Calculated properties

Q: What does HSE06+D3(BJ) give for a two-dimensional crystal of SnGeBi4Se8 (remark: doubtful)?
A: The ionization energy is 5.93 eV.

Q: What does DFT (PBEsol) give for a two-dimensional crystal of InCr3O4Cl4 (-0.75% biaxial strain in its plane) (remark: doubtful)?
A: The ionization energy is 5.39 eV.

Q: What does DFT (PBE) give for a sheet of CuGaBr4?
A: The ionization energy is 5.17 eV.

Q: What does rev-vdW-DF2 give for a two-dimensional crystal of SnGeSe2 (+3.6% biaxial strain in its plane)?
A: The ionization energy is 5.35 eV.